Simulation summary

With r²SCAN+U, we obtain for CrF₂O₈P₂V (No. 2) (temperature: 300 K) a single-grain lattice thermal conductivity κl (a axis, 100 nm grain) of 7.5 W/mK, a phonon thermal conductivity in the b direction inside one 100 nm grain of 5.3 W/mK and a single-grain lattice thermal conductivity κl (c axis, 100 nm grain) of 7.7 W/mK.
Calculations on As₄Ca₅ (No. 64) with r²SCAN+rVV10 (remark: without LO-TO splitting) yield a highest phonon wavenumber at q = 0 (without LO–TO splitting) of 248 cm^-1.
With r²SCAN+rVV10, we obtain for hexagonal lanthanum chloride (No. 176) a per-axis rms displacement of La atoms from equilibrium at 298 K of 0.096 angstrom and a per-axis rms displacement of Cl atoms from equilibrium at 298 K of 0.110 angstrom.
Calculations on Ba₂LaO₆Ta (No. 12) with HSE yield a high-frequency relative permittivity of 4.07, an optical refractive index of 2.02, a birefringence δ of 0.017, a reflectance in the transparent region below the gap of 0.114 and an electronic part of the polarisability (αel) of 19.6 Å³ per formula unit.
With r²SCAN, we obtain for BaO₆Si₂Sn (No. 63) a u_rms(Ba) along a at 298 K of 0.088 angstrom, an rms displacement of Ba along the b axis at 298 K of 0.088 angstrom, an rms vibrational amplitude of barium in the c direction at 298 K of 0.082 angstrom, a u_rms(Sn) along a at 298 K of 0.076 angstrom, an rms displacement of Sn along the b axis at 298 K of 0.078 angstrom and an rms vibrational amplitude of tin in the c direction at 298 K of 0.083 angstrom.
Calculations on B₂GdLi₃O₆ (No. 14) with r²SCAN and HSE06 yield a highest infrared-active longitudinal optical mode frequency of 1424 cm^-1.
Calculations on Ge₂S₄Si (No. 14) with r²SCAN+rVV10 (remark: without LO-TO splitting) yield a highest phonon wavenumber at q = 0 (without LO–TO splitting) of 570 cm^-1.
With r²SCAN+rVV10, we obtain for In2Se3 (C2/m) a constant-volume specific heat (Cv, 298 K) of 0.258 J g⁻¹ K⁻¹.